h-BN-like ZnO with 8.33% Cd substitution on the cation sublattice, layers constrained to be planar, in-plane cell vectors of the wurtzite phase's (0001) plane scaled by -1% biaxial strain, one special quasi-random Zn44Cd4O48 cell by r2SCAN+rVV10 → V per cation 21.55 Å3, c/a ratio 1.485, (σxx + σyy)/2 with z along the plane normal, tensile positive -18.5 GPa
α-cristobalite SiO2(101) with 4.9 single silanols per nm², band of the bend of OH bonded to Si (mixed with the Si-O stretch of OH bonded to Si; the lower in wavenumber of 2 such; 3 modes per cell) at the reacting site after the step O-H* + Hf(OiPr)4 → O-Hf(OiPr)3* + iPrOH, 1.6 nm² cell by DFT (PBEsol) (remark: not checked against measurements; another conformer than in r2SCAN+rVV10; the product may have lower forms) → infrared intensity per cell for polarization perpendicular to the surface 64 km/mol
the reaction MoOCl* → MoO* + Cl* on Si-terminated Mo3Si(110) precovered with 14.8 Si per nm², 1.35 nm² cell by harmonic transition-state theory on RPBE//rev-vdW-DF2 (remark: the surface itself rearranges; an adsorbed state may be short-lived; the layer rearranges into a higher form than its reference, and a lower one may exist; the layer has a lower arrangement that the search missed) → log10 of the reverse rate coefficient in s⁻¹ per surface site at 300 °C, for unit coverages of the reacting species 9.6
an As vacancy near the interface of HfO2 on GaAs(110), 0.9 Å into the GaAs from interface 1, the upper (110) face of GaAs against HfO2, at a site bonded to 3 Ga + 1 Hf, Fermi level at the VBM of GaAs, against grey As by HISS (remark: one site in one model; includes a wider rearrangement of the stack; not converged with the cell's size; not checked against measurements) → E^f (q = +1) 1.43 eV, E^f (q = 0) 2.42 eV, E^f (q = -1) 3.20 eV
clean Si0.5Ge0.5(100)-p(2×2) with buckled dimers, surface Si atom (bonded to 3 Ge, and to N of the adsorbate; 0.4 Å below the adsorbate-free surface's top heavy atom) beside reacted HfCp(NMe2)3 (split into C9H17HfN2 (on Ge) and C2H6N (on Si)), θ = 0.82 nm⁻² by r2SCAN on r2SCAN+rVV10 geometries (remark: one random arrangement of the alloy; other products may be lower) → initial-state Bader charge of Si (no core hole) 1.11 e, Bader charge on Si in the core-hole state, including the charge of the hole 0.37 e
reaction Ni(acac)2(g) + CH3CH(CH3)OH(g) → Ni(s) + 2 Hacac(g) + CH3C(CH3)O(g), Hacac: acetylacetone (enol), acac: acetylacetonate by ωB97M-V with measured sublimation enthalpies (remark: this method missed its lab check) → ΔH_298K for the reaction -0.02 eV
near-interface V_Mo in a-HfO2/1L MoS2, 3.1 Å deep in single-layer MoS2 (interface 2), S-coordinated site, CN = 6 by HSE06+D3(BJ) (remark: one site in one model; the carrier is trapped on other atoms nearby; this method missed its lab check) → Fermi-contact term A_iso for Mo-95, atom of highest spin density, q = 0 25.4 MHz
cubic C (Fd-3m, #227), N_C-Be_C, charge +1, spin 1, about C3v symmetry, nucleus: C with 3 C at 1.49 to 1.51 Å and 1 Be at 1.71 Å, with the most spin, mean of 3 alike by DD-PBE0 on HSE06 geometries → isotropic HFCC for ¹³C 24.0 MHz, ¹³C anisotropic hyperfine parameter b (A∥ = a + 2b) 15.6 MHz, N↑ − N↓ in the atom's Voronoi cell 0.253 electrons
amorphous InGaZnO4 of low density (5.24 g/cm³), O atom (neighbours Zn at 2.07 Å (which has 4 O), Zn at 2.07 Å (4 O), In at 2.09 Å (4 O), In at 2.21 Å (5 O); 2.73 Å from the defect) at an O vacancy (charge +2; the missing O was bonded to 2 In, 1 Ga and 1 Zn; nearest metals Zn at 1.9 Å, Ga at 2.0 Å, In at 2.3 Å, In at 3.1 Å and In at 3.6 Å), 1 eV broadening, energy scale calibrated to ZnO's measured peak by r2SCAN with a full core hole (remark: such values missed their lab check; a learned potential made the glass; includes a lasting rearrangement of the glass) → oxygen K-edge photoabsorption onset (defined by σ reaching 0.25 Mb) 531.37 eV, centroid energy of the O K-edge absorption spectrum between 528 and 548 eV 538.63 eV, energy position of peak 1 of 4 in the O K-edge X-ray absorption near-edge structure 533.6 eV, energy position of oxygen K-edge XANES peak 2 of 4 540.1 eV, hν at O K-edge XAS peak 3 of 4 542.4 eV, energy position of peak 4 of 4 in the O K-edge X-ray absorption near-edge structure 545.9 eV
bare amorphous HfO2 plus 0.8 HBr/nm², recoil ejection of OH from the surface, outward momentum normal to the surface imparted to the entire OH moiety, attached via 2 O–Hf bonds with its O lying 1.17 Å beneath the topmost atom, 1.19 nm² simulation cell, 0 K by RPBE on r2SCAN geometries (remark: not checked against measurements; a learned potential made the glass) → neutral OH removal energy at frozen geometry 5.97 eV
3C-SiC (F-43m, #216), Mo_Si, N↑ − N↓ equivalent to 1 μB at q = +1 and 2 μB at q = 0 by hybrid DFT (HSE06) → E(1+/0) - E_VBM 1.27 eV, E_CBM - E(1+/0) 0.96 eV
V_O–NH complex near the a-SiO2/β-Ga2O3(-201) interface, interface 1, 1.0 Å deep in β-Ga2O3 by hybrid DFT (HSE06) (remark: one site in one model; shallow levels aren't counted; the passivant doesn't stay bonded at the defect; includes a wider rearrangement of the stack; a more oxidized form may be more stable; a charge that is stable in HSE06 wasn't tried in r2SCAN) → stable charge with the Fermi level at the VBM of β-Ga2O3 6 e, most stable charge state q with Fermi level at the conduction-band minimum of β-Ga2O3 0.00 e
rutile GeO2 (P42/mnm, #136), Mn_Ge, charge -1, spin 2, about D2h symmetry, nucleus: O with 2 Ge at 1.81 Å and 1 Mn at 2.04 Å, 2.04 Å from the atom with the most spin, mean of 2 alike by r2SCAN on HSE06 geometries → ¹⁷O NQCC 6.60 MHz, N↑ − N↓ in the atom's Voronoi cell 0.067 electrons
TaAl3 (I4/mmm), D022 structure, in shear on (110) along [1-11], other stresses relaxed by DFT (r2SCAN) → relative change in shear-plane spacing at 1.4% shear strain 0.0 %, relative change in shear-plane spacing at 3.5% shear strain 0.0 %, relative change in shear-plane spacing at 7% shear strain 0.1 %, relative change in shear-plane spacing at 10.5% shear strain 0.1 %, relative change in shear-plane spacing at 14% shear strain 0.2 %, relative change in shear-plane spacing at 17.5% shear strain 0.2 %
W(110) with 10.6 Cl atoms per nm² coadsorbed with a pre-existing (2×1) half monolayer of O in three-fold hollow sites, periodic surface cell, 1.13 nm² in area by r2SCAN+rVV10 (remark: a rebuilt layer, which a real surface needn't reach) → average Bader charge before modification on lifted surface W bonded to 5 added Cl 0.38 e, average Bader charge after modification on lifted surface W bonded to 5 added Cl 2.63 e, W–O bond length before modification, averaged over the intact back bonds of raised surface W bonded to 5 added Cl 2.038 Å, final mean length of the W–O back bonds that survive modification, for surface W lifted and bonded to 5 added Cl 1.839 Å
indium zinc oxide (amorphous, 1 In per 2 Zn), Zn atom (bonded to 4 O; 3.31 Å from the defect) at an O vacancy (charge 0; the missing O was bonded to 1 In and 3 Zn; nearest metals Zn at 1.7 Å, Zn at 1.8 Å, In at 2.2 Å, Zn at 2.7 Å and In at 3.0 Å) by LAK on r2SCAN geometries (remark: such values missed their lab check; a learned potential made the glass; it may ionize in a larger cell; includes a lasting rearrangement of the glass) → ⁶⁷Zn C_Q 7.4 MHz